{"compound": "N₂H₄ adsorbed on the α-cristobalite SiO₂ (101) surface (4.9 single silanols nm⁻²)", "system": "molecular adsorption, coverage 0.61 nm⁻²", "method": "r2SCAN+rVV10", "remark": "this method missed its lab check", "binding energy to the surface (negative if bound) [eV]": -0.93}
{"compound": "ClF on hydroxylated α-Al₂O₃(0001) with 15.3 bridging OH per nm²", "system": "molecular adsorption, coverage 0.73 nm⁻²", "method": "RPBE-D3//r2SCAN+rVV10", "remark": "not checked against measurements", "binding energy to the surface (negative if bound) [eV]": -0.92}
{"compound": "CO adsorbed on Ru(0001) precovered with 5.9 O per nm²", "system": "1.02 nm² cell", "method": "RPBE//rev-vdW-DF2", "remark": "the same calculation in rev-vdW-DF2 missed its lab check on clean surfaces", "ΔE_ads (negative for stable adsorption) [eV]": -1.41, "change in adsorption energy relative to the clean surface (positive = weaker binding) [eV]": 0.23}
{"compound": "CO₂ on the Ge(100)-(2×1):Cl surface, one Cl on every dimer atom", "system": "molecular adsorption, coverage 0.78 nm⁻²", "method": "ωB97M-V//r2SCAN+rVV10", "remark": "not checked against measurements", "binding energy to the surface (negative if bound) [eV]": -0.39}
{"compound": "Zr(NEtMe)4 adsorbed on β-Si3N4(0001) with 6.0 F and 6.0 NH per nm²", "system": "molecular adsorption, coverage 0.67 nm⁻²", "method": "ωB97M-V//r2SCAN+rVV10", "remark": "not checked against measurements", "binding energy to the surface (negative if bound) [eV]": -0.83}
{"compound": "SiMe3Cl adsorbed on Si(100)-(2×1), with one OH and one H on each dimer, and every OH on the same side of the row", "system": "molecular adsorption, coverage 0.85 nm⁻²", "method": "CCSD(T)-corrected RPA+rSE//r2SCAN+rVV10", "remark": "not checked against measurements", "binding energy to the surface (negative if bound) [eV]": -0.41}
{"compound": "CO on clean Ir(111)", "system": "molecular adsorption, coverage 0.98 nm⁻²", "method": "rev-vdW-DF2", "remark": "the same calculation in r2SCAN+rVV10 missed its lab check", "binding energy to the surface (negative if bound) [eV]": -2.08}
{"compound": "NMe3 adsorbed on hydroxylated monoclinic HfO2(-111), with 2.3 terminal OH and 2.3 bridging OH per nm²", "system": "molecular adsorption, coverage 0.76 nm⁻²", "method": "RPBE-D3//r2SCAN+rVV10", "remark": "not checked against measurements", "binding energy to the surface (negative if bound) [eV]": -1.23}
{"compound": "MoCl₅ adsorbed on Cl-precovered Mo(110) with 5.3 Cl atoms per nm²", "system": "simulation cell of 1.12 nm² in the surface plane", "method": "RPBE//rev-vdW-DF2", "remark": "the same calculation in rev-vdW-DF2 missed its lab check on clean surfaces; the layer rearranges into a higher form than its reference, and a lower one may exist; it may split as it lands", "ΔE_ads (negative for stable adsorption) [eV]": -1.87}
{"compound": "SiBr₂I₂* on Si-terminated HfSi(210) (cell axes b < c < a)", "method": "r2SCAN+rVV10//rev-vdW-DF2", "remark": "the same calculation in rev-vdW-DF2 missed its lab check; an adsorbate has partly split; some starts fell apart, so it may be short-lived", "ΔE_ads (negative for stable adsorption) [eV]": -3.03, "E_f (vs. HBr(g), SiH₄(g), HI(g), H₂(g)) [eV]": -5.96}
{"compound": "(3-aminopropyl)triethoxysilane adsorbed on TiN(111), with a full layer of O in the places of the next N, and H on one O in three", "system": "molecular adsorption, coverage 0.62 nm⁻²", "method": "vdW-DF2", "remark": "not checked against measurements; an idealized termination; at best metastable, as a reacted form is lower in r2SCAN+rVV10", "binding energy to the surface (negative if bound) [eV]": -1.63}
{"compound": "GaMe3 adsorbed on fluorinated rutile TiO2(110), with 5.2 terminal F and 5.2 bridging F per nm²", "system": "molecular adsorption, coverage 0.87 nm⁻²", "method": "rev-vdW-DF2//r2SCAN+rVV10", "remark": "not checked against measurements; the gap nearly closes, so it's sensitive to the cell and method; depends on the slab's thickness; the surface is metastable, as it has a lower form; at best metastable, as a reacted form is lower in r2SCAN+rVV10", "binding energy to the surface (negative if bound) [eV]": -0.38}